RPBE at r²SCAN's lattice run on baddeleyite (ZrO₂), carbon-lanthanum pair (C_{O}–La_{Zr}), C1-symmetric defect at the 3-fold O site, q = +3 (remark: the structure may be metastable in r2SCAN) finished: average distance between the defect C atom and 2 neighboring O atoms = 1.320 Å
r²SCAN molecular dynamics run on amorphous SiO₂ with 4.1 nm⁻² Si-CH₃, one impact of a neutral 35 eV Ar atom, polar angle 0°, aim offset 0.1 Å from the middle of the largest open gap between the top atoms, incoming line 1.83 Å from O (1.7 Å below top) and 1.53 Å from O (2.5 Å below top), 0 K substrate, depths below the host's highest atom, negative above it (remark: one trajectory, not a mean; a learned potential made the glass) finished: instantaneous depth of the bombarding particle 1 fs into the trajectory = -1.79 Å, instantaneous depth of the bombarding particle 6 fs into the trajectory = -1.15 Å, instantaneous depth of the bombarding particle 11 fs into the trajectory = -0.50 Å, instantaneous depth of the bombarding particle 16 fs into the trajectory = 0.15 Å, instantaneous depth of the bombarding particle 21.1 fs into the trajectory = 0.79 Å, instantaneous depth of the bombarding particle 26.3 fs into the trajectory = 1.41 Å
DFT-r2SCAN run on amorphous In-Ga-Zn-O (In:Ga:Zn = 1:4:1), Ga atom (bonded to 5 O and 1 H; to 5 O without the defect; 1.92 Å from the defect) at an O vacancy holding one H (charge -1; as H on metal; the missing O was bonded to 2 Ga; nearest metals Ga at 1.9 Å, Ga at 2.3 Å, Zn at 2.6 Å, Ga at 2.9 Å and Zn at 3.0 Å) (remark: such values missed their lab check; a learned potential made the glass; metals trap two of the electrons, and in HSE06 such forms are almost never as stable as charge +1) finished: C_Q(⁷¹Ga) = 28.9 MHz, asymmetry parameter η of the electric field gradient tensor = 0.35
LAK ΔSCF on r²SCAN geometries run on amorphous In-Ga-Zn-O (In:Ga:Zn = 10:1:1), In atom (neighbours O at 2.12, 2.13, 2.19, 2.28 and 2.35 Å; H at 1.90 Å; nearest metal In at 3.30 Å; 1.9 Å from the defect) at an O vacancy with one H 2.1 Å away (charge -1; as H on metal; the missing O was bonded to 3 In and 1 Zn; the metals nearest to the vacant site are In at 1.6 Å, In at 1.8 Å, Zn at 2.4 Å, In at 2.8 Å and In at 3.5 Å) (remark: not checked against measurements; a learned potential made the glass; it may ionize in a larger cell; metals trap two of the electrons, and in HSE06 such forms are almost never as stable as charge +1; without the cell's charged background, about 0.2 eV higher per unit of positive charge) finished: In 3d core-level binding energy shift relative to the In average in the defect-free film = -0.40 eV
ωB97X-D3(BJ) run on transition state of the gas-phase abstraction Pt(CH3)2(cod) + NH2 → Pt(cyclo[CH2CH2CHCHCH2CHCHCH])(CH3)2 + NH3, doublet path; cod: 1,5-cyclooctadiene finished: interatomic distance R(C-H) of the cleaving bond = 1.25 Å, Mayer bond order of the breaking C–H bond = 0.59, incipient N–H bond distance = 1.36 Å, Mayer's bond order for the nascent nitrogen-hydrogen bond = 0.46
HSE06 on r²SCAN geometries run on amorphous In-Ga oxide (In:Ga = 1:1), In atom (with a share of the trapped electrons; neighbours O at 2.07, 2.17, 2.48 and 2.62 Å; nearest metal In at 2.73 Å; 2.67 Å from the defect) at interstitial H (charge -1; as a hydroxyl; nearest metals Ga at 2.4 Å, Ga at 2.6 Å, Ga at 2.6 Å, In at 2.7 Å and In at 3.4 Å) (remark: such values missed their lab check, which had only other elements; a learned potential made the glass; metals trap two of the electrons, and in HSE06 such forms are almost never as stable as charge +1) finished: ¹¹⁵In C_Q = -502 MHz, asymmetry parameter η of the electric field gradient tensor = 0.66
DFT-HSE06 run on P vacancy near the interface between Al₂O₃ and In-terminated InP(001), 4.9 Å into the InP from interface 2, the lower cation-terminated (001) face of InP against Al2O3, at a site bonded to 4 In (remark: one site in one model; a metastable level; this method missed its lab check) finished: (0/-1) charge transition level above the VBM of InP = 0.96 eV, conduction band minimum of InP minus the (0/-1) charge transition level = 0.37 eV, 0/-1 trap level above the valence band edge of amorphous Al₂O₃ = 2.22 eV, depth of the (0/-1) defect level below the conduction band edge of amorphous Al₂O₃ = 3.22 eV
TASK run on N on O's site near the interface of amorphous HfO2 on amorphous InGaZn4O7, 0.7 Å into the amorphous HfO2 from interface 2, at a site bonded to 3 Hf (remark: one site in one model; includes a wider rearrangement of the stack; not converged with the cell's size; the same calculation in HSE06 missed its lab check) finished: disproportionation energy U_eff for 2 D^q → D^(q+1) + D^(q−1), q = +1 = 0.62 eV
DFT-r2SCAN run on oxygen vacancy in amorphous indium–antimony oxide (In:Sb atomic ratio 5:1), site average (remark: a learned potential made the glass; not checked against measurements; the RPA puts such levels lower in energy; some of its traps are shallow in r2SCAN, and may ionise in a larger cell; leaves out sites that trap nothing; at some sites another trap is over 1 eV lower) finished: E_c − ε(2+/0) = -0.55 eV, E_C − ε(+2/0) after any downhill hop in each charge state = -0.77 eV, depth of the +2/0 charge-transition level below the conduction-band minimum, same site for both charge states = -0.40 eV
optB88-vdW//rev-vdW-DF2 run on SiBrN(CH₃)₂(ads) → N(CH₃)₂(ads) + SiBr(ads) on HfSi(210) (Si termination, cell axes b < c < a) (remark: the same calculation in rev-vdW-DF2 missed its lab check) finished: E_TS − E_IS, with the adsorbed reactant as initial state = 0.82 eV
r²SCAN+rVV10//rev-vdW-DF2 run on reaction Sc(CH3NCH2)(N(CH3)2)* → Sc(N(CH3)2)* + CH3NCH2* on Sc/Si-terminated ScSi(010) (axes c < a < b) (remark: the same calculation in rev-vdW-DF2 missed its lab check) finished: E_TS − E_IS, with the adsorbed reactant as initial state = 2.24 eV
r²SCAN+rVV10 run on 4H-SiC(0001̄) with each top C singly capped by H, 12.2 H per nm² of which are replaced by Br, reaction H(surface) + HBr(g) → Br(surface) + H2(g), 0.98 nm² surface cell (remark: this method missed its lab check on metals; a rebuilt layer, which a real surface needn't reach; on the hexagonally stacked one of this polytype's two terraces) finished: avg. reaction energy, zero to current coverage = 1.36 eV, coverage-averaged reaction energy, 9.2 nm⁻² → this coverage = 1.49 eV
DFT-r2SCAN run on N dangling bond (backed by three Ga) near the interface of Si₃N₄ on GaN(11̄00), d_int = 0.8 Å (in GaN, from interface #1) (remark: one site in one model; the carrier is trapped on other atoms nearby; the same calculation in HSE06 failed its lab check on Si and SiC) finished: (0/-1) charge transition level above the VBM of GaN = 1.21 eV
PBEsol ΔSCF on r²SCAN+rVV10 geometries run on (010) β-Ga₂O₃ hydroxylated to 5.8 bridging and 5.8 terminal OH/nm², O atom (in C2H6GaO; bonded to C and Ga, and to Ga of the surface; accepting an H bond from O) of the adsorbed product of the step O-GaMe2* + N2O → O-GaMe(OMe)* + N2 (earlier: GaMe3 binds at O-H and loses Me as CH4), θ = 0.73 nm⁻² (remark: its lab check passed, but had no case like this; the product may have lower forms) finished: BE(O 1s) relative to E_vac of the surface prior to adsorption (single-line experimental calibration) = 537.16 eV, O 1s binding energy shift relative to the substrate peak = 1.38 eV
harmonic transition-state theory on r²SCAN+rVV10//rev-vdW-DF2 run on H loss from Si₂H₆* to give SiH₃SiH₂* and H* on the Si-terminated (112) facet of tetragonal-phase MoSi₂ already carrying 7.3 O adatoms per nm², surface cell area 1.24 nm² (remark: the same calculation in rev-vdW-DF2 missed its lab check on clean surfaces' barriers; the surface itself rearranges; the layer rearranges into a lower form than its reference; counts from the reactant's rearranged layer; may include a further rebuilding of the surface; a lower path may have been missed) finished: log10 of the reverse rate constant in s⁻¹ at 300 °C, per site at unit coverages = 5.8
RPBE//r²SCAN+rVV10 run on initially bare W(110), after adsorbing 14.2 Br per nm², removal of one surface atom as WBr5(g), 0.85 nm² cell (remark: not checked against measurements; a rebuilt layer, which a real surface needn't reach; an upper bound) finished: E_rem, lowest value among the sites found, any ligands sourced from the surface = -2.21 eV
HSE06 ΔSCF on r²SCAN+rVV10 geometries run on dimerized Ge(100) (2×1) fully covered by OH/H pairs, one per dimer, with the OH groups in line along one side of the row, surface O atom (bonded to H and Ge, and to Hf of the adsorbate; 0.1 Å above the adsorbate-free surface's top heavy atom) beside reacted HfCl4 (split into Cl3HHfO (with OH from the slab, on O) and Cl (on Ge)), θ = 0.78 nm⁻² (remark: its lab check passed, but had no case like this; other products may be lower) finished: BE(O 1s) relative to E_vac of the surface prior to adsorption (single-line experimental calibration) = 537.07 eV
RPBE run on Si₂Ge≡Si• centre near the HfO₂/SiO₂/Si₀.₇₅Ge₀.₂₅(001) interface, Si₀.₇₅Ge₀.₂₅ pseudomorphically strained to Si, 0.4 Å into the Si0.75Ge0.25 from interface 1, the upper (001) face of Si0.75Ge0.25 against SiO2, total charge 0, reaction: Si-H + H2O → Si-OH + H2 (remark: one path at one site in one model; the products have a lower arrangement; not checked against measurements) finished: energy of the reaction end point, taking the isolated charge-neutral passivated site plus H₂O(g) as zero = 0.47 eV
a mean-field microkinetic model on RPBE//rev-vdW-DF2 (worse than guessing on published processes) run on thermal ALD of TiSi on Si-terminated TiSi(210) (axes b < c < a) from Ti(CH3)2Cp2, then SiH4, doses: 10 Pa for 2 s then 100 Pa for 10 s, with 5 s purges (remark: this model missed its lab check; growth from the precursor alone may be false; the model has no sink for the precursor's carbon, so any that stays limits growth; no growth of TiSi; that may be false, as this functional puts deposition too far uphill) finished: net Si growth per cycle at 100 °C = 0.00 atoms/nm², net Ti growth per cycle at 100 °C = 0.00 atoms/nm², net Si growth per cycle at 200 °C = 0.00 atoms/nm², net Ti growth per cycle at 200 °C = 0.00 atoms/nm², net Si growth per cycle at 300 °C = 0.00 atoms/nm², net Ti growth per cycle at 300 °C = 0.00 atoms/nm²
ωB97M-V//ωB97X-D3(BJ) run on gas-phase dissociative ionization e⁻ + W(NMe2) → W + NMe2⁺ (rearranged) + 2 e⁻ (remark: not checked against measurements; includes a large, rough spin-orbit shift; a ground state's spin is unsure) finished: thermodynamic threshold energy at 0 K = 9.35 eV
DFT-HSE06 run on interstitial H near the interface of amorphous Al2O3 on ZnO(11-20), 4.2 Å into the amorphous Al2O3 from interface 2, bonded to 1 O at charge +1, bonded to 1 Al at charge -1, Fermi level at the VBM of ZnO, against H2 molecules (remark: one site in one model; includes a wider rearrangement of the stack; not checked against measurements) finished: formation energy of the defect with charge q = -1 = 3.85 eV
r²SCAN ΔSCF on r²SCAN+rVV10 geometries run on hydroxylated hexagonal La₂O₃(0001) (10.0 OH/nm²), O atom (bonded to Mo) of intact adsorbed MoO2Cl2, θ = 0.83 nm⁻² (remark: its lab check passed, but had no case like this; one of several forms of this termination; the surface is metastable, as it has a lower form; partly dissociated, with a bond stretched by over 18%; the substrate's O line converged slowly; a bond of the surface opens; a little less sure, as it converged slowly) finished: O 1s binding energy shift relative to the substrate peak = 2.19 eV, core-hole screening contribution to the O 1s BE shift relative to the substrate signal = 0.05 eV
B2GP-PLYP-D3(BJ)//ωB97X-D3(BJ) run on the gas-phase ion-pair formation e⁻ + Pt(CO)3(NMe3) → Pt(CO)2(NMe3)⁻ (as loosely held pieces) + CO⁺ + e⁻ (remark: not checked against measurements) finished: thermodynamic threshold energy at 0 K = 14.42 eV
r²SCAN ΔSCF on r²SCAN+rVV10 geometries run on hydroxylated m-HfO₂(1̄11) surface with terminal OH, bridging OH and H₂O coverages of 2.3, 2.3 and 2.3 nm⁻², O atom (bonded to H and C, and to Hf of the surface) of intact adsorbed MeOH, θ = 0.76 nm⁻² (remark: not checked against measurements) finished: shift in oxygen 1s binding energy from that of oxygen bonded to hydrogen and carbon in methanol vapour = -0.43 eV, initial-state part of the O 1s shift (relative to O bonded to H and C in gaseous MeOH) = 1.58 eV, final-state (screening) part of the O 1s shift (relative to O bonded to H and C in gaseous MeOH) = -2.01 eV